Simulation summary

Formula & Symmetry & Case & Theory & Remark & Result \\
\hline
amorphous In-Zn oxide (In:Zn = 2:1) & - & O atom (bonded to 3 In and 1 Zn at 1.94 to 2.35 Å) (the lower in coupling of 2 such), defect-free, quenched sample 3 & HSE06 on r2SCAN geometries & such values missed their lab check; a learned potential made the glass & quadrupole coupling C_Q of ¹⁷O 0.57 MHz \\
zinc-blende silicon carbide & - & aluminum-for-silicon substitution next to an aluminum-for-silicon substitution, 3C polytype, charge -1, spin 1/2, about C2v symmetry, nucleus: Si with 4 C at 1.83 to 1.89 Å, 1.83 Å from the atom with the most spin, mean of 2 alike & r2SCAN on HSE06 geometries & - & net spin on the atom (in its Voronoi cell) 0.000 electrons \\
amorphous In-Ga-Zn-O (In:Ga:Zn = 4:1:1) & - & In atom (bonded to 4 O at 2.05 to 2.11 Å), non-defective cell, melt-quench realization 7 & DFT (r2SCAN) & such values missed their lab check, which had only other elements; a learned potential made the glass & quadrupole coupling C_Q of ¹¹⁵In -217 MHz; field-gradient asymmetry η 0.35 \\
gaseous HfClBr2 & - & name: dibromochlorohafnium & binary-encounter-Bethe (BEB) theory on G0W0 levels//ωB97X-D3(BJ) & not checked against measurements & peak total electron-impact ionization cross section 16.3 Å²; electron energy at the peak of the ionization cross section 62 eV \\
gallium nitride & - & ruthenium-for-gallium substitution, charge -1, spin 2, about Cs symmetry, nucleus: Ru with 4 N at 2.13 to 2.16 Å, part of the defect and with the most spin & hybrid DFT (HSE06) & transition-metal guests' couplings missed their lab check; the ground state is unsure; the orbital term is left out, and may be large & isotropic ¹⁰¹Ru hyperfine coupling a 63.9 MHz; axial ¹⁰¹Ru hyperfine coupling b (A∥ = a + 2b) -8.78 MHz \\
F on O's site in amorphous InGaZnO4 & - & at an O site originally bonded to Zn at 1.97 Å, Ga at 2.01 Å, In at 2.11 Å, In at 2.54 Å & hybrid DFT (HSE06) & a learned potential made the glass; not checked against measurements; one site in one model & Fermi level, counted upwards from the conduction band minimum, at which the ion takes two electrons and parts into a neutral O vacancy and a distant ion (charge +1) 0.50 eV \\
P42/nmc-phase Hf$_{0.5}$Zr$_{0.5}$O$_{2}$ whose cation sites are 3.12% Zn and whose O sites are 1.56% vacant, the vacancies compensating the dopant & - & epitaxial constraint: polar phase (111), biaxial strain +2%, orientation of lowest energy for this phase, 1 SQS, Zr$_{16}$Hf$_{15}$ZnO$_{63}$ & r2SCAN+rVV10 & the tetragonal cell is distorted, and is tetragonal only on average & mean Born effective charge of Zn 2.32 e; mean Born effective charge of Hf 5.21 e; mean Born effective charge of Zr 5.32 e; mean Born effective charge of O -2.63 e \\
interstitial F at the coincidence interface of Si-terminated NiSi2(111) with O-terminated α-quartz SiO2(0001) & - & area per solute 0.88 nm², supercell with 7:4 surface cells, rotation angle 19.1°, in-plane strains in SiO$_{2}$ of 2.4% and 2.4% & DFT (r2SCAN) & not checked against measurements; an idealized interface, with no sites tried inside the SiO2; the partner has distorted & segregation energy from an interstitial site in bulk NiSi2 (negative if bound) (most stable site) -4.17 eV \\
gaseous TeO2(OH) & - & name: hydroxodioxotellurium & binary-encounter-Bethe (BEB) theory on G0W0 levels//ωB97X-D3(BJ) & not checked against measurements & electron-impact ionization rate coefficient (Maxwellian electrons, kT = 2 eV) 1.3e-16 m³/s; electron-impact ionization rate coefficient (Maxwellian electrons, kT = 3 eV) 1.3e-15 m³/s; electron-impact ionization rate coefficient (Maxwellian electrons, kT = 5 eV) 9.9e-15 m³/s; electron-impact ionization rate coefficient (Maxwellian electrons, kT = 10 eV) 5.6e-14 m³/s \\
F grain boundary diffusion along the Σ9 (114)[1$\bar{1}$0] symmetric tilt boundary in fcc Ir & - & - & RPBE & the same calculation in r2SCAN missed its lab check & migration barrier of the pair of substitutional F and a vacancy on Ir sites (along [1-10]) 1.52 eV; migration barrier of the pair of substitutional F and a vacancy on Ir sites (along [22-1]) 2.84 eV; migration barrier of the interstitial F (along [1-10]) 0.24 eV; migration barrier of the interstitial F (along [22-1]) 2.80 eV \\
pristine Cu(111) after an uptake of 6.1 F atoms nm⁻² & - & recoil ejection of CuF from the surface, kick along the outward normal to the group CuF as a whole with ligands that it shared with its neighbours, which has 9 Cu-Cu and 2 F-Cu bonds to the surface and whose Cu lies 1.44 Å below the highest atom, 0.66 nm² cell at 0 K & r2SCAN molecular dynamics & not checked against measurements; may be off, as the trajectory didn't conserve energy well & outward kinetic energy left to the CuF once it has escaped (estimated after a recoil of 5.356 eV) 0.08 eV \\
a free-standing (001) film of 6 cation layers cut from tetragonal (P42/nmc) Hf0.5Zr0.5O2 & - & indexed on a 3.6 × 3.6 × 5.2 Å cell, Hf and Zr in alternate planes, with 2 × (O replaced by NH) on each face per 26 Å² cell & r2SCAN on r2SCAN+rVV10 geometries & not checked against measurements; the bare film is only metastable; it may have no barrier to the lower form; only metastable & energy change from the bare film (per O replaced by NH, taking up NH3 and giving off H2O, negative if favorable) 1.177 eV \\
HfO2 & Pca21 & In on Hf's site, charge +1, spin 1, about C1 symmetry, nucleus: O with 3 Hf at 2.11 to 2.25 Å and 1 O at 2.34 Å, 4.43 Å from the atom with the most spin & r2SCAN on HSE06 geometries & a lower, rearranged state exists; the electron may be partly the host's own & quadrupole coupling eQVzz/h of ¹⁷O -5.25 MHz; net spin on the atom (in its Voronoi cell) 0.395 electrons \\
α-cristobalite SiO$_{2}$(101) with OSiMe3 and OH coverages of 2.4 and 2.4 nm⁻² & - & N atom (in a molecule with no bond to the surface; bonded to 2 C and Hf; one of 4 alike) of intact adsorbed Hf(NEtMe)4, θ = 0.61 nm⁻² & PBEsol ΔSCF on r2SCAN+rVV10 geometries & its lab check passed, but had no case like this; one of several forms of this termination & core-level N 1s binding energy (from the vacuum level of the adsorbate-free surface, calibrated to one measured line) 402.27 eV \\
adsorbed SiH$_{3}$SiH$_{2}$SiH$_{2}$ on Si-terminated Mo$_{3}$Si(110) carrying 7.4 pre-adsorbed Br per nm² & - & in-plane cell area 1.35 nm² & RPBE//rev-vdW-DF2 & the same calculation in rev-vdW-DF2 missed its lab check on clean surfaces & formation energy (against SiH4(g) and H2(g)) 1.52 eV \\
amorphous In-Ga-Zn oxide (In:Ga:Zn = 2:1:3) & - & O atom (bonded to 1 Ga and 3 Zn; 3.88 Å from the defect) at two interstitial H from a split H2 (charge 0; as one H on metal and a hydroxyl; the metals nearest to either H are Zn at 1.7 Å, Zn at 1.8 Å, Zn at 2.2 Å, In at 2.6 Å and In at 2.8 Å) & LAK on r2SCAN geometries & such values missed their lab check; a learned potential made the glass & quadrupole coupling C_Q of ¹⁷O -1.39 MHz \\
CHCHCHCHCH* on Al-terminated Ni$_{2}$Al$_{3}$(10$\bar{1}$1) & - & - & rev-vdW-DF2 & this method missed its lab check & formation energy (against CH4(g) and H2(g)) 4.51 eV \\
reaction AlH3(N(CH3)3)* → AlH2(N(CH3)3)* + H* on Al/Ni-terminated NiAl(110) precovered with 3.2 PF3 per nm² & - & in-plane cell area 0.94 nm² & RPBE//rev-vdW-DF2 & - & activation barrier from the adsorbed reactant 0.04 eV; energy of the transition state relative to the gas-phase reactant -0.66 eV; energy of the transition state less that on the clean surface, both relative to the gas 0.29 eV \\
amorphous Al2O3 on amorphous InGaZnO4 & - & O atom (bonded to 3 Al at 1.78 to 1.84 Å; 2.4 Å from the defect's centre; 5.3 Å into the amorphous Al2O3 from the other interface) at an O vacancy (charge 0; 5.1 Å into the amorphous Al2O3 from the interface) in a stack & HSE06 ΔSCF & atoms' shifts narrowly missed their lab check; one small model of the interface & core-level O 1s binding-energy shift (relative to the same atom without the defect) 0.00 eV \\
potassium-doped HfO$_{2}$ in the polar Pca2_1 phase, K on 6.25% of cation sites with compensating V_O on 4.69% of O sites & - & zero stress, single Hf$_{30}$K$_{2}$O$_{61}$ SQS, single domain, axis 1 ∥ long axis, axis 3 ∥ P (fluorite reference) & DFT (LDA) & not checked against measurements; the polar phase is strongly distorted & piezoelectric constant e33 -1.12 C/m²; piezoelectric constant e31 -0.51 C/m²; piezoelectric constant e32 -1.11 C/m²; piezoelectric constant e15 0.05 C/m²; piezoelectric constant e24 0.54 C/m² \\
surface step Si$_{3}$H$_{8}$* → SiH$_{3}$SiH$_{2}$* + SiH$_{3}$* on Si-terminated C54-TiSi$_{2}$(111) with a preadsorbed CH$_{3}$ coverage of 10.3 nm⁻² & - & in-plane cell area 1.36 nm² & rev-vdW-DF2 & this method missed its lab check on clean surfaces' barriers; the layer has a lower arrangement that the search missed; the surface itself rearranges; may include a further rebuilding of the surface; only an estimate, as no saddle converged; it binds differently on the clean surface & energy of the transition state less that on the clean surface, both relative to the gas 3.05 eV \\
Ru(0001), with a full layer of H in fcc hollows & - & P atom (bonded to 3 Cl, and to Ru of the surface) of intact adsorbed PCl3, coverage 0.99 per nm² & PBEsol ΔSCF on r2SCAN+rVV10 geometries & its lab check passed, but had no case like this & core-level P 2p3/2 binding energy (from the Fermi level, calibrated to one measured line) 132.26 eV \\
(110)-oriented α-PdCl$_{2}$ & - & ligand transfer Cl* + Hacac → acac* + HCl, which hands acac to a top Pd atom (originally bonded to 4 Cl), surface area of 1.55 nm² per cell & RPBE//r2SCAN+rVV10 & r2SCAN+rVV10 missed its lab check on barriers; a lower path may exist; the saddle may be that of another motion & activation barrier (from the adsorbed state) 1.66 eV; transition-state energy (relative to the separated reactants) 2.02 eV; reverse barrier (from an intermediate) 0.13 eV \\
HF attack on SiH$_{2}$(OH)-H with Si–H cleavage in water & - & associative attack at 1 molar etchant, with 3 more water molecules included explicitly & LC-ωPBE-D3(BJ)/SMD//B3LYP-D4 & this method missed its lab check & Gibbs energy of the reactant complex relative to the separated reactants (25 °C) 18.6 kJ/mol; Gibbs energy of the intermediate relative to the separated reactants (adduct, 25 °C) 53.2 kJ/mol; Gibbs energy of the second transition state relative to the separated reactants (Si-H breaks and H transfer, 25 °C) 65.3 kJ/mol; Gibbs energy of the product complex relative to the separated reactants (25 °C) -73.3 kJ/mol \\
Re/o-ZrO$_{2}$/Re stack in short circuit ((001)-oriented Pca2_1 film, (0001)-oriented metal) & - & 8 cation layers thick, hcp Re strained to match the film, abrupt interfaces, single domain, polarization relative to cubic fluorite & r2SCAN+rVV10 & the same calculation in HSE06 missed its lab check; the electrode is strained by up to 6.0% & electron barrier (interface that the polarization points away from) 1.40 eV; electron barrier (interface that the polarization points toward) 2.30 eV; hole barrier (interface that the polarization points away from) 3.04 eV; hole barrier (interface that the polarization points toward) 2.14 eV \\
amorphous SiC:H dielectric whose H atomic fraction is 42% (represented by Si$_{40}$C$_{44}$H$_{60}$) & - & reaction Si-CH3 + HBr → Si-Br + CH4 of one molecule with one Si-CH3 bond, one Si–C site (1.87 Å) chosen for a low transition state, Si attacked and bonded to 1 H and 3 C, C leaving and bonded to 3 H and 1 Si at 107°, 112° and 114° to the bond & transition-state theory on r2SCAN+rVV10 & not checked against measurements; the glass is a bond-switching model; a higher saddle may lie on the way; no tunnelling or back reaction & log10 of the prefactor in s⁻¹ (including the zero-point term, 25 °C) 13.2; log10 of the rate constant in s⁻¹ (once the molecule is beside the bond, 400 °C) 7.9; log10 of the rate per bond in s⁻¹ (in equilibrium with the gas at 1 bar, 400 °C) -0.2; log10 of the prefactor in s⁻¹ (including the zero-point term, 400 °C) 13.1; log10 of the rate constant in s⁻¹ (once the molecule is beside the bond, 900 °C) 10.0; log10 of the rate per bond in s⁻¹ (in equilibrium with the gas at 1 bar, 900 °C) 2.6 \\
a shorted capacitor of polar (Pca21) HfO2 (001) between Cr(110) electrodes & - & 8 cation planes thick, bcc Cr strained to fit the film, abrupt single-domain model, polarization counted from cubic fluorite, planes counted from the interface that the polarization points away from & r2SCAN+rVV10 & not checked against measurements; the electrode is strained by up to 5.4% & density of states at the Fermi level in cation plane 1 0.12 per eV per cation; density of states at the Fermi level in cation plane 2 0.0074 per eV per cation; density of states at the Fermi level in cation plane 3 0.00045 per eV per cation; density of states at the Fermi level in cation plane 4 3.5e-05 per eV per cation; density of states at the Fermi level in cation plane 5 5.5e-05 per eV per cation; density of states at the Fermi level in cation plane 6 0.00064 per eV per cation \\
gaseous SiH2(OiPr) & - & name: dihydrido(isopropoxo)silicon & G0W0@ωB97X-D3(BJ)//ωB97X-D3(BJ) & not checked against measurements & binding energy of occupied level 1 (counted from the highest, with levels of like energy grouped) 8.1 eV; binding energy of occupied level 2 (counted from the highest, with levels of like energy grouped) 11.1 eV; binding energy of occupied level 3 (counted from the highest, with levels of like energy grouped) 11.4 eV; binding energy of occupied level 4 (counted from the highest, with levels of like energy grouped) 11.8 eV; binding energy of occupied level 5 (counted from the highest, with levels of like energy grouped) 12.3 eV; binding energy of occupied level 6 (counted from the highest, with levels of like energy grouped) 13.2 eV \\
H at an interstitial site near the interface between (11-20)-oriented 4H-SiC and its SiO2 overlayer & - & 0.1 Å into the amorphous SiO2 from interface 1, bonded to 1 C at charge +1, bonded to 2 Si at charge -1 & hybrid DFT (HSE06) & one site in one model; this method missed its lab check & isotropic Si-29 hyperfine coupling of the atom with the most spin (charge state 0) -1195.9 MHz \\
an O vacancy near the interface of amorphous SiO2 on β-Ga2O3(-201) & - & 1.7 Å into the β-Ga2O3 from interface 1, at a site bonded to 3 Ga & TASK & one site in one model; a metastable level in HSE06; the same calculation in HSE06 missed its lab check & transition level above valence band of β-Ga2O3 (+1/0) 2.37 eV \\
amorphous In-Ga-Zn-O (In:Ga:Zn = 2:1:2) & - & In atom (with a share of the trapped electrons; neighbours O at 2.10, 2.24, 2.28 and 2.46 Å; nearest metal Ga at 2.62 Å; 2.2 Å from the defect) at an O vacancy holding one H (charge -1; as H on metal; the missing O was bonded to 3 In and 1 Ga; nearest metals Ga at 1.8 Å, In at 2.2 Å, In at 2.4 Å, In at 2.5 Å and Ga at 3.4 Å) & DFT (r2SCAN) & a learned potential made the glass; it may ionize in a larger cell; metals trap two of the electrons, and in HSE06 such forms are almost never as stable as charge +1 & gain of s electrons in the atom's sphere (relative to the same atom without the defect) 0.18 \\
amorphous In-Zn oxide (In:Zn = 5:1) & - & O atom (bonded to 3 In and 1 Zn at 2.00 to 2.22 Å), defect-free, quenched sample 7 & DFT (r2SCAN) & such values missed their lab check; a learned potential made the glass & quadrupole coupling C_Q of ¹⁷O 1.48 MHz; field-gradient asymmetry η 0.48 \\